Crystal & Symmetry & System & measured & Theory & Result \\
\hline
B1 lithium fluoride & - & +1% biaxial strain parallel to (111) & unstrained LiF (Fm-3m): band gap = 13.7 eV (single crystal, direct) & GW (G0W0@LDA) & calculated smallest direct gap 13.86 eV \\
ordered Hf$_{0.25}$Zr$_{0.5}$Ti$_{0.25}$N & P4/mmm & - & - & PET-OMat-S (machine-learned potential) & lowest optical phonon at the zone centre (negative if imaginary) 157.3 cm⁻¹ \\